Compound	Space group	Case	Theory	Remark	Result
rutile TiO₂ with 2 Al_Ti and 1 V_O per 16-f.u. cell	-	lowest arrangement found, (001) film at +1% biaxial strain, space group Fmm2, the ideal rutile cell's axes a ≤ b	LDA	not checked against measurements; the rutile cell can't hold a distortion that may lower it; functionals disagree on whether it's polar; the cell is polar, so this may be a frozen ferroelectric's response; undoped rutile TiO2 comes out much too soft; includes local shifts around the defects	ionic polarisation using formal charges 8.0 μC/cm²
surface reaction CHC(ads) → CH(ads) + C(ads) on iodine-covered Ru(0001) (5.9 I atoms/nm²)	-	lateral cell area: 1.02 nm²	r2SCAN+rVV10//rev-vdW-DF2	the same calculation in rev-vdW-DF2 missed its lab check on clean surfaces' barriers	activation energy from the adsorbed reactant 1.18 eV; reverse reaction barrier with respect to separately adsorbed products 1.60 eV; change in transition-state energy from the clean surface, with both energies relative to the gas 1.39 eV
the gas-phase ion-pair formation e⁻ + NEtMe → C2H5⁻ + NMe⁺ (rearranged) + e⁻	-	parent molecule: ethylmethylaminyl radical	PBE0-D3(BJ)//ωB97X-D3(BJ)	not checked against measurements	thermodynamic energy threshold E_thr at 0 K 11.08 eV
hydroxylated monoclinic HfO₂(1̄11) with 2.3×10¹⁴ terminal and 2.3×10¹⁴ bridging OH/cm²	-	etch step *Hf + *OH + HBr(g) → *Hf-Br + H2O(g) (HBr turning OH into H2O), A = 1.31 nm² per surface cell	r2SCAN+rVV10	-	d(Hf–Br) of the new bond in the product 2.65 Å
amorphous In-Zn oxide (In:Zn = 1:1)	-	Zn atom (bonded to 4 O; 3.89 Å from the defect) at an O vacancy holding two H (charge 0; as two H on metals; the missing O was bonded to 2 In and 1 Zn; nearest metals Zn at 1.9 Å, In at 2.0 Å, In at 2.1 Å, In at 3.1 Å and In at 3.4 Å)	LAK on r2SCAN geometries	such values missed their lab check; a learned potential made the glass; includes a lasting rearrangement of the glass	⁶⁷Zn NMR quadrupolar coupling parameter C_Q 23.6 MHz
zinc-blende GeSi	F4̄3m, no. 216	substitutional Gd impurity at the Ge site	r2SCAN with HSE06 band edges	not converged with the cell's size; a charge may not be stable; such peaks were too low in GaN; this method missed its lab check on levels	free-to-bound emission peak (radiative electron capture, initial q = 0) 0.51 eV
amorphous Al2O3 with 7.2 OH per nm²	-	C atom (bonded to 3 H and C) of intact adsorbed acetic acid, coverage 0.90 per nm²	r2SCAN on r2SCAN+rVV10 geometries	one small patch, and a learned potential made the glass; the surface is metastable, as it has a lower form	Bader atomic charge q(C) in the electronic ground state 0.01 e; Bader charge of C with the core hole (hole charge included) -1.12 e; Bader electrons gained by the adsorbate upon core-hole creation (overestimates the charge transfer) 0.09
alpha-quartz silicon(IV) oxide	P3₂21, no. 154	substitutional Ga impurity at the Si site next to a substitutional N impurity at the O site, 0 charge state, S = 1, near-C1 symmetry	PBEsol on HSE06 geometries	-	total net spin on gallium atoms 0.00 electrons; total net spin on nitrogen atoms 1.69 electrons; total net spin on oxygen atoms 0.30 electrons; total net spin on silicon atoms 0.02 electrons
perovskite SrTiO3 with 1 Hf for Ti in 4 formula units	-	(110) film at 0% biaxial strain, space group P1	r2SCAN+rVV10	not checked against measurements; for one orientation of the dopants	strain energy relative to the unstrained cell 3.9 meV per formula unit; average in-plane normal stress (positive in tension) -0.8 GPa
gaseous SnCl2(CO)⁺	-	doublet, cation of: carbonyldichlorotin	ωB97X-D3(BJ)	-	Hirshfeld partial charge on tin 0.76 e; Hirshfeld charge on each Cl atom -0.01 e; Hirshfeld charge on the CO ligand 0.27 e; Hirshfeld Nα − Nβ for the Sn atom 0.56; Hirshfeld spin on each Cl 0.20; integrated spin density on the CO ligand (Hirshfeld partitioning) 0.04
amorphous 3:1:1 indium-gallium-zinc oxide	-	In atom (bonded to 5 O; to 6 O without the defect; 2.76 Å from the defect) at interstitial H (charge +1; as a hydroxyl; nearest metals Zn at 2.5 Å, In at 2.7 Å, Zn at 2.7 Å, In at 2.8 Å and Zn at 2.8 Å)	LAK on r2SCAN geometries	such values missed their lab check, which had only other elements; a learned potential made the glass	¹¹⁵In quadrupolar coupling constant C_Q -155 MHz
Mo(110), with half a layer of O in threefold hollows (2×1)	-	surface Mo atom (bonded to O and 10 Mo, and to 2 O and Ru of the adsorbate; 1.0 Å below the adsorbate-free surface's top heavy atom) beside reacted RuO4 (split into O3Ru (on Mo) and O (on Mo)), coverage 0.89 per nm²	RPBE ΔSCF on r2SCAN+rVV10 geometries	its lab check passed, but had no case like this; other products may be lower	binding energy Eb of the molybdenum 3d5/2 level with respect to the Fermi energy after calibration to one experimental line 228.37 eV; XPS chemical shift of Mo 3d5/2 from the substrate component 0.47 eV
gas-phase reaction GaF3 + H2O → GaF2(OH) + HF	-	-	PBE0-D3(BJ)	not checked against measurements; the saddle lies below the separated products; the reactants first form a complex; the barrier from the reactants' complex may be much higher	enthalpy of activation at 298 K (one step, relative to separated reactants) -36.0 kJ/mol; entropy change from separated reactants to the transition state of one step (298 K, 1 bar) -137 J/(mol K)
Cu₂O(100) surface bearing 5.6 bridging OH groups per nm², representing the native oxide of copper	-	reaction Ru(cymene)(chd) → C16H21Ru* + H* (by C-H scission; Ru(cymene)(chd) = (1,3-cyclohexadiene)(p-cymene)ruthenium), 1.43 nm² supercell, gas pressure 10 Pa	transition-state theory on optB88-vdW//r2SCAN+rVV10	r2SCAN+rVV10 missed its lab check on sticking probabilities; a lower path may exist; crowded by its periodic images; with estimated vibrations	log10 of the first-order rate constant for reaction of the adsorbed species, in s⁻¹, at 250 °C -3.6
I⁻ production by DEA to gas-phase SiH₃I with SiH₃ as the neutral fragment	-	-	PBE0-D3(BJ)//ωB97X-D3(BJ)	not checked against measurements	thermodynamic energy threshold E_thr at 0 K 0.14 eV
amorphous In₂O₃	-	O atom (bonded to 4 In; 3.94 Å from the defect) at interstitial H (charge +1; as a hydroxyl; nearest metals In at 2.6 Å, In at 2.6 Å, In at 2.9 Å, In at 3.0 Å and In at 3.2 Å)	r²SCAN	not checked against measurements; a learned potential made the glass; without the cell's charged background, about 0.2 eV higher per unit of positive charge; with the core hole its sign may differ	O 1s BE shift (initial state only) vs. mean O BE of the defect-free film 0.44 eV; initial-state chemical shift of the O 1s XPS binding energy from the same atom's defect-free value 0.17 eV
InGaZnO₄ quenched into the amorphous state at 3 K ps⁻¹	-	In atom (bonded to 5 O; to 6 O without the defect; 2.39 Å from the defect) at an O vacancy (charge 0; the missing O was bonded to 3 In; nearest metals In at 1.7 Å, In at 2.1 Å, In at 2.4 Å, Ga at 2.9 Å and Ga at 3.5 Å)	r²SCAN	not checked against measurements; a learned potential made the glass; with the core hole its sign may differ	In 1s BE shift (initial state only) vs. mean In BE of the defect-free film 0.90 eV; initial-state chemical shift of the In 1s XPS binding energy from the same atom's defect-free value 0.77 eV
P4mm PbTiO₃(001) ferroelectric capacitor with SrO-terminated SrNbO₃(001) top and bottom electrodes in short circuit	-	ferroelectric thickness 17 cation layers, TiO₂ terminal planes, cubic perovskite SrNbO₃ contacts strained to match the film, ideally abrupt interfaces, one domain	PBEsol with a finer k-mesh on r2SCAN+rVV10 geometries	the same calculation in HSE06 missed its lab check; sensitive to the k-mesh; carriers spilled into the film in r2SCAN+rVV10, so barriers and fields reflect a pinned band edge, not the interface	Schottky barrier for electrons ΦBn (P away from the contact) 0.10 eV; electron Schottky barrier height with polarization pointing toward the interface -0.69 eV; hole Schottky barrier height with polarization pointing away from the interface 1.46 eV; depth of the valence-band maximum below the electrode Fermi level (P toward the interface) 2.25 eV
HI surface species on a CoSi₂(111) slab with silicon termination	-	-	rev-vdW-DF2	this method missed its lab check; some starts fell apart, so it may be short-lived	ΔE_ads (negative for stable adsorption) -0.30 eV
gas-phase dissociative electron attachment e⁻ + WMe → W⁻ + CH3	-	-	PBE0-D3(BJ)//ωB97X-D3(BJ)	not checked against measurements	thermodynamic energy threshold E_thr at 0 K 1.89 eV
reaction HI* → H* + I* on Al/Ni-terminated NiAl(110) precovered with 10.7 O per nm²	-	lateral cell area: 0.94 nm²	rev-vdW-DF2	this method missed its lab check on clean surfaces' barriers; the surface itself rearranges; any barrier to entering the layer is left out; the saddle is mainly another motion than the bond's breaking	apparent activation barrier, referenced to the gas-phase reactant -0.17 eV
wurtzite ZnO doped with La (8.33% of cation sites), charge-compensated by cation vacancies (4.17% of cation sites)	-	0 GPa, Zn₄₂La₄O₄₈ quasirandom supercell, single configuration, one polar domain	r2SCAN+rVV10	not checked against measurements	piezoelectric constant e33 1.34 C/m²; piezoelectric constant e31 -0.48 C/m²; piezoelectric constant e15 -0.28 C/m²; clamped-film piezoelectric coefficient e31,f -1.15 C/m²
third transition state in the aqueous cleavage of the Si-Si bond of Si(SiH3)2(OH)-SiH3 (a cluster model of silicon) by water	-	4 further explicit waters, in pure water, associative path; at this point: Si-Si breaks and H transfer	B3LYP-D4/C-PCM	-	distance between the central Si and the leaving Si 2.818 Å; imaginary-mode frequency νi (magnitude) 568 cm-1
anatase TiO₂ co-doped with 4 Ga and 4 Sb on Ti sites per 8 formula units	-	lowest-energy configuration found, zero stress	GGA-PBEsol	the same calculation in r2SCAN+rVV10 missed its lab check; these methods wrongly put other TiO2 phases below rutile	energy difference ΔE relative to the rutile structure 191.1 meV per formula unit
TiF4 adsorbed on Ir(111), with a quarter layer of O in fcc hollows (2×2)	-	coverage 0.98 per nm², intact	rev-vdW-DF2	partly dissociated, with a bond stretched by over 18%; a bond of the surface opens	length of the shortest adsorbate-to-surface Ti-O bond 1.78 Å
gas-phase dissociative attachment (e + WCl₅(NCO) → NCO + WCl₅⁻)	-	-	ωB97M-V//ωB97X-D3(BJ)	not checked against measurements; far from the other functionals	thermodynamic energy threshold E_thr at 0 K -1.25 eV
a single Rh adatom at an A step (with a square microfacet), with Mn in every second site of its edge, of Rh(111)	-	-	transition-state theory on r2SCAN+rVV10 with PBEsol's prefactor	this method missed its lab check on barriers; the adatom is metastable, as it's lower once it enters or rearranges the surface; the added element's arrangement is assumed; the prefactor is assumed, and may be tenfold off; only a scale, as the barrier is under 3 kT	Γex per path for step descent at 100 °C 1.2e+11 s⁻¹; Γex per path for step descent at 250 °C 2.7e+11 s⁻¹; Γex per path for step descent at 400 °C 4.2e+11 s⁻¹
atomic Sc adsorbed on Al/Sc-terminated Al3Sc(111)	-	-	rev-vdW-DF2	-	d(Sc_ads–Al_surf), shortest 2.72 Å
V_O near the nitrided SiO₂/polar-face 4H-SiC interface	-	0.4 Å into the amorphous SiO2 from interface 1, the Si face, (0001), of 4H-SiC against nitrided SiO2, total charge 0, reaction: Si-Si + H2 → Si-H + H-Si	r2SCAN + harmonic transition-state theory	one path at one site in one model; may include a change elsewhere in the stack; only H's modes are counted; no tunnelling; not checked against measurements	forward H/D kinetic isotope effect at 125 °C 1.9; forward H/D kinetic isotope effect at 400 °C 2.0; kH/kD for the reverse reaction at 125 °C 2.6; kH/kD for the reverse reaction at 400 °C 1.9
hafnium ad-atom on a free-standing single sheet of hexagonal BN	-	-	r2SCAN+rVV10	such values missed their lab check	trap level Et − Ev (2+/+) -1.59 eV; CTL (+2/+1) w.r.t. vacuum -7.63 eV; trap level Et − Ev (+/0) 1.70 eV; CTL (+1/0) w.r.t. vacuum -4.34 eV; trap level Et − Ev (0/-) 4.70 eV; CTL (0/-1) w.r.t. vacuum -1.34 eV
rutile TiO2 with 1 Al for Ti and 1 F for O in 8 formula units	-	lowest arrangement found, (110) film clamped to the lattice of RuO2, space group Cm	DD-PBE0 on r2SCAN+rVV10 geometries	not checked against measurements	theoretical energy band gap 3.47 eV
ZnO (P63mc) with Si on 1.39% of the Zn sites (5.9×10²⁰ cm⁻³)	-	periodic array of neutral dopants, at the undoped r2SCAN lattice, no spin-orbit coupling	LAK on r2SCAN geometries	the same calculation in HSE06 missed its lab check	theoretical Eg(charged) − Eg(neutral) for the undoped host with as many extra electrons in jellium -0.009 eV; optical bandgap increase of the undoped host with as many excess electrons in a homogeneous neutralizing background 1.314 eV; optical effective mass for the same electron doping modelled by a uniform neutralising background instead of dopants 0.469 m_0; Drude plasma frequency of the pristine host with the same electron concentration and a uniform compensating background 1.86 eV